First-principles data

## SnZrO4 (#164), P_O defect (next to 3 Sn), 1 of 16 replaced
HSEsol results
calculated widest gap near the Fermi level: 1.814 eV
calculated gap between filled and empty levels: 0.000 eV
net spin moment of the cell: 1 μB
largest spin moment on one atom: 0.305 μB

## NiRuGe2 (#31)
LDA results
remark: doubtful: it includes the strain energy of another functional's geometry
formation energy: -0.35 eV per atom

## Ag(0001) slab (#166), d_slab = 7.0 Å
PET-OMAD-S (machine-learned potential) results
surface energy: 0.99 J/m²
measured: Ag (Fm-3m): mean surface energy 1.14 J/m² (crystal-vapor)

## ordered CuGa0.5Al0.5O2 (#164), V_O (q = 0) defect (next to 3 Al and 1 Cu), pure-element reservoirs, 32-atom supercell
r²SCAN results
remark: doubtful: it includes the strain energy of another functional's geometry
formation energy: 6.16 eV